DFT results

When CBTSe (#40) (-0.8% biaxial strain in the (100) plane) is calculated with PBE (remark: doubtful), the strain along the (100) plane normal is 0.568 %.
When α-bismuth triborate (+1.5% biaxial strain in the (100) plane) is calculated with PBE, the strain along the (100) plane normal is -0.876 %.
When RbGa3 (#119) (-2.4% biaxial strain in the (100) plane) is calculated with PBE, the strain along the (100) plane normal is 2.034 %.
We ran r²SCAN on TaNbV2O10 (#6) (+1.2% biaxial strain in the (100) plane) and found that its strain along the (100) plane normal is -1.050 %.
We ran PBE on YCu4Al8 (I4/mmm) (-1% biaxial strain in the (100) plane) (remark: doubtful) and found that its strain along the (100) plane normal is 0.635 %.
When ordered In0.75Ga0.25 (#65) (-3% biaxial strain in the (100) plane) is calculated with r²SCAN, the strain along the (100) plane normal is 4.759 %.